First-principles data

compound	case	functional	remark	result
Si (001) (2×1 phase, H-capped elsewhere)	band of the antisymmetric deformation of SiH3 bonded to Si (2 modes per cell) at the reacting site after the step Si2H6(g) → Si2H5* + H* (at the two atoms of one dimer (bare Si and bare Ge)), A<sub>cell</sub> = 2.4 nm²	PBEsol	not checked against measurements; the product may have lower forms; rough, from few k-points	infrared intensity (per cell, summed over both in-plane directions) 93 km/mol
α-cristobalite SiO2(101) with 4.9 single silanols per nm²	band of the Si-O stretch of OH bonded to Hf and Si (mixed with the motion of the slab's own bonds; one mode per cell) at the reacting site after the step O-H* + HfBr4 → O-HfBr3* + HBr, 1.6 nm² cell	rev-vdW-DF2	not checked against measurements; the product may have lower forms; less sure, as it couples to atoms that were held	infrared intensity (per cell, field normal to the surface) 39 km/mol